DFT results

1. trigonal BrClPd in P3m1, #156: rev-vdW-DF2 heat of formation -0.45 eV per atom
2. cubic Nb3Ta in Fm-3m, #225: r2SCAN meta-GGA heat of formation 0.00 eV per atom
3. rhombohedral F6PdRa in R-3, #148: r2SCAN meta-GGA heat of formation -2.60 eV per atom
4. rhombohedral C2H in R-3m, #166: HSE06+D3 heat of formation -0.08 eV per atom
5. GaAlTeO6 in P312: r2SCAN meta-GGA heat of formation -1.93 eV per atom
6. hexagonal KTe3Zr2 in P-6m2, #187: r2SCAN+rVV10 heat of formation -1.07 eV per atom
7. YbGaAl in P63mc: BEEF-vdW heat of formation -0.44 eV per atom
8. tetragonal LaRh2Si2 in I4/mmm, #139: r2SCAN+rVV10 heat of formation -1.13 eV per atom
9. tetragonal AuH2P in P4_222, #93: r2SCAN+rVV10 heat of formation -0.07 eV per atom
10. rhombohedral Br2SeSn2 in R-3m, #166: r2SCAN+rVV10 heat of formation -0.63 eV per atom
11. hexagonal AsLiSe3Zn4 in P6_3mc, #186: HSE06+D3 heat of formation -0.71 eV per atom
12. Sr2PdO3 in Immm: r2SCAN meta-GGA heat of formation -2.28 eV per atom
13. trigonal Au3Bi2Ga in P3m1, #156: r2SCAN meta-GGA heat of formation 0.01 eV per atom
14. orthorhombic CaGaIn in Pnma, #62: r2SCAN meta-GGA heat of formation -0.53 eV per atom
15. MnCoGe in Pnma: r2SCAN meta-GGA heat of formation -0.22 eV per atom
16. monoclinic CsH3Li2O3 in P2_1/m, #11: r2SCAN meta-GGA heat of formation -1.58 eV per atom